Crystal & Symmetry & System & Method & Remark & Ionization energy [eV] \\
\hline
ordered PbSe$_{0.6}$Te$_{0.4}$ & Immm, #71 & (010) face, d$_{slab}$ = 9.4 Å & HSE06 & - & 4.7 \\
Cd4HgSe2Te3 & R3m & (010) surface, 4.5 Å film & r2SCAN+D3(BJ) & - & 5.7 \\
Cs$_2$AgCl$_7$ & I4/mmm, #139 & (010) face, d$_{slab}$ = 11.3 Å & PBEsol & - & 6.8 \\
BaSiF6 & R-3m & (11-20) surface, 14.4 Å film & LDA & - & 8.8 \\
InGaSe3 & P21/m & sheet, 2 layers & LDA & - & 6.2 \\
HPbOI & Pnma & (010) surface, 8.3 Å film & HSE06 & - & 5.8 \\
Rb2GeClBr3 & Immm & (100) surface, 10.3 Å film & r²SCAN & - & 4.8 \\
In2S3 & Fddd & (010) surface, 10.7 Å film & PBEsol & - & 6.0 \\
ScO2 & C2/m & (010) surface, 5.0 Å film & r2SCAN+D3(BJ) & - & 4.5 \\
InB$_3$N$_4$ & P3m1, #156 & (11$\bar{2}$0) face, d$_{slab}$ = 6.9 Å & HSE12s & doubtful: this k-mesh is coarse for a metal & 5.4 \\
Rb$_2$CdF$_4$ & I4/mmm, #139 & (001) face, d$_{slab}$ = 13.8 Å & r²SCAN & - & 6.1 \\
ordered Mg$_{0.5}$Hg$_{0.5}$S & Cm, #8 & (010) face, d$_{slab}$ = 10.3 Å & PBEsol & - & 6.0 \\
Ga$_3$Al$_2$N$_2$P$_3$ & Cm, #8 & (010) face, d$_{slab}$ = 5.3 Å & r²SCAN & - & 5.5 \\
Sr$_2$SeBr$_2$ & R$\bar{3}$m, #166 & two-dimensional crystal, 3 monolayers & r²SCAN & - & 7.0 \\
TiSn3S7Se & Pm & sheet, 1 layer & LDA & - & 6.3 \\
ordered Hf$_{0.5}$Ti$_{0.5}$Se$_2$ & Imma, #74 & (110) face, d$_{slab}$ = 12.9 Å & HSE06 & - & 5.9 \\
Hf2VSnS8 & P2/m & sheet, 1 layer & r2SCAN+D3(BJ) & - & 6.5 \\
ordered Ge$_{0.5}$Si$_{0.5}$C & Ama2, #40 & (100) face, d$_{slab}$ = 7.9 Å & HSE06 & - & 5.0 \\
SnGe$_4$Si & I$\bar{4}$m2, #119 & (100) face, H-capped slab of thickness 6.1 Å & HSE06 & - & 4.8 \\
IrAsTe & P2$_1$/c, #14 & (001) face, d$_{slab}$ = 9.3 Å & TM & - & 4.7 \\
cesium selenide & - & (010)-oriented slab, ~10 Å thick, outermost Cs replaced by K & LDA & - & 3.5 \\
ordered BiSbS$_{0.5}$Te$_{2.5}$ & Cm, #8 & two-dimensional crystal, thickness 1 layer & rev-vdW-DF2 & - & 5.3 \\
Na3HoCl6 & P21/c & (010) surface, 7.2 Å film & HLE17 & - & 8.4 \\
SrGaAlSe4 (100) & #125 & thickness t = 15.3 Å & HISS & - & 7.0 \\
lanthanum scandate & P$\bar{6}$m2, #187 & (11$\bar{2}$0) face, d$_{slab}$ = 11.9 Å & PBEsol & - & 4.9 \\
KBaHgSb & F$\bar{4}$3m, #216 & (110) face, d$_{slab}$ = 8.7 Å & HSE06 & - & 3.2 \\
Li$_2$RaGeSe$_4$ & I$\bar{4}$2m, #121 & (100) face, d$_{slab}$ = 7.0 Å & PBEsol & - & 5.8 \\
NaTl$_2$CrCl$_6$ & P$\bar{3}$m1, #164 & (10$\bar{1}$0) face, d$_{slab}$ = 11.9 Å & r2SCAN+rVV10 & - & 6.6 \\
CuZn$_2$P$_2$O$_8$ & P$\bar{1}$, #2 & (001) face, d$_{slab}$ = 6.1 Å & r2SCAN+D3(BJ) & - & 7.7 \\
CaCoF$_4$ & I4$_1$/a, #88 & (001) face, d$_{slab}$ = 5.5 Å & LDA & - & 5.4 \\
potassium pentaselenide & C2/m, #12 & (010) face, d$_{slab}$ = 12.4 Å & LDA & - & 4.6 \\
CdSiSb$_2$ & - & (110)-oriented slab, ≈9-Å-thick layer with the outermost Sb substituted by P, indices in the ordered crystal's lattice basis & HISS & - & 5.5 \\